Pd4Cu3 (C2/m), (31-1) surface by r²SCAN => surface energy γ 1.5 J/m²
cubic Laves phase TmIr2, (100) surface, differently terminated by r²SCAN => surface energy γ 2.3 J/m²
scheelite-type EuMoO4, (112) surface by r2SCAN+U => surface energy γ 0.6 J/m²
Ni2GaSbO6 (R3), (0001) surface by r²SCAN => surface energy γ 1.1 J/m²
Sm3Au3Bi4 (I-43d), (211) surface by r2SCAN+rVV10 (remark: may be polar) => surface energy γ 1.1 J/m²
HgZn16Be15Te32 (I-4m2), (100) surface by r²SCAN => surface energy γ 0.3 J/m²
L10 PdCd, (211) surface by r²SCAN => surface energy γ 1.2 J/m²
DyRhO3 (Pnma), (110) surface by r²SCAN => surface energy γ 2.1 J/m²
ordered ZnSe0.75S0.25 (P-43m), (210) surface by r2SCAN+rVV10 => surface energy γ 0.9 J/m²
LiMgRhGa (F-43m), (111) surface by r²SCAN => surface energy γ 1.0 J/m²
SrAl5 (P6/mmm), (21-31) surface by r2SCAN+rVV10 => surface energy γ 1.0 J/m²
Ba24Sr11ZnO36 (Pm), (021) surface by r²SCAN => surface energy γ 0.6 J/m²
BaCaBi3 (Pnna), (310) surface by r2SCAN+rVV10 (remark: perhaps lowered by a distortion) => surface energy γ 0.6 J/m²
ordered Cs0.75K0.25 (P6_3/mmc), (10-11) surface by r2SCAN+rVV10 => surface energy γ 0.1 J/m²
ordered Ga0.875Al0.125Sb (F-43m), (110) surface by r2SCAN+rVV10 => surface energy γ 0.7 J/m²
ZnRh2O4 (Fd-3m), (111) surface by r²SCAN => surface energy γ 1.8 J/m²
Al2SnO4 (Ama2), (010) surface by r²SCAN => surface energy γ 1.1 J/m²
PbSn(BO3)2 (R-3), (0001) surface by r²SCAN (remark: may be polar) => surface energy γ 1.8 J/m²
CNSOF5 (P-1), (100) surface by r2SCAN+rVV10 => surface energy γ 0.1 J/m²
Pd3Cd (I4/mmm), (001) surface by r²SCAN => surface energy γ 1.5 J/m²
MnFe2Ga3 (P4/mmm), (100) surface by r²SCAN => surface energy γ 1.5 J/m²
NdPt2Zn9 (I4_1/amd), (110) surface by r²SCAN => surface energy γ 1.2 J/m²
NaInTe2 (I4/mcm), (100) surface by r2SCAN+rVV10 => surface energy γ 0.3 J/m²
LaIrSi (P2_13), (201) surface by r²SCAN => surface energy γ 1.4 J/m²
PbIn2S4 (Pnma), (302) surface by r²SCAN => surface energy γ 0.4 J/m²
Hf2RuOs (Fm-3m), (211) surface by r2SCAN+rVV10 => surface energy γ 3.2 J/m²
Dy5Ge3C (P63/mcm), (0001) surface by r²SCAN => surface energy γ 1.1 J/m²
Y16Mo15SbO48 (P-1), (101) surface by r2SCAN+U (remark: may be polar) => surface energy γ 1.6 J/m²
La5GaSn2 (I4/mcm), (112) surface by r²SCAN (remark: perhaps lowered by a distortion) => surface energy γ 0.8 J/m²
Ca7Zn24PdO32 (P1), (1-10) surface by r²SCAN => surface energy γ 0.8 J/m²
monoclinic AgO, (111) surface by r²SCAN => surface energy γ 0.8 J/m²
TiTaN (P3m1), (01-11) surface by r²SCAN => surface energy γ 2.2 J/m²